| Crystal | Space group | System | Functional | Remark | Result |
|---|---|---|---|---|---|
| tetragonal Nb4Mo(110) surface | I4/m | 10.3 Å thick film | TASK | - | density of states within about 0.2 eV of the Fermi level 0.915 states/eV per atom |
| hexagonal IrZn15 | P-6m2 | substitutional Ag impurity at the Zn site (site 1 of 5), 1 in every 45 substituted | r²SCAN+SOC | doubtful: it includes the strain energy of another functional's geometry | substitution energy -0.04 eV |
| monoclinic AuCu7Sn8 | P2/m | neutral Cu monovacancy (site 4 of 5), 32-atom supercell, elemental reference states | PET-OMat-S (machine-learned potential) | - | defect formation energy 0.56 eV |
| hexagonal Ru2Co3Cu5 | P-6m2 | - | PBEsol+DMFT | - | largest lasting moment of a d shell in the paramagnet 0.520 μB; largest instantaneous moment of a d shell 1.559 μB |
| monoclinic GaTaO4 (gallium orthotantalate) | C2/m | (100) facet, 6.0 Å thick film | PBEsol | - | surface energy 1.86 J/m² |
| LaAuGaAl2 | - | (100) film, about 9 Å thick ({100} on the underlying tetragonal axes), with Zn for the outermost Al | r²SCAN | - | work function 3.90 eV |
| tetragonal CsZn4PAs2 | P4/mmm | - | SevenNet-l3i5 (machine-learned potential) | - | volume 23.4 Å³ per atom |
| tetragonal CeRuAsO | P4/nmm | - | HSE06 | - | largest spin moment on one atom 0.913 μB |
| tetragonal ScV4Ru5(110) surface | P4/mmm | 8.5 Å thick film | r²SCAN | - | surface energy 2.32 J/m² |
| LiBa2Fe2N3 | C2/c | C substituting for N (6-fold site), 1 in 12 | PBEsol | - | density of states within about 0.4 eV of the Fermi level 0.462 states/eV per atom; net spin moment of the cell 0.002 μB; largest spin moment on one atom 1.613 μB |
| tetragonal PdPtCo2Ge2 | P4mm | substitutional Ga impurity at the Ge site (next to 4 Co, 1 Pd and 4 Pt), 1 in every 8 substituted | HSE06 | - | density of states within about 0.4 eV of the Fermi level 0.231 states/eV per atom; spin polarisation near the Fermi level -5.43 %; net spin moment of the cell 9.689 μB; largest spin moment on one atom 1.512 μB |
| rhombohedral BeZn3Te3S | R3m | - | HSE06 | - | theoretical band gap 2.12 eV |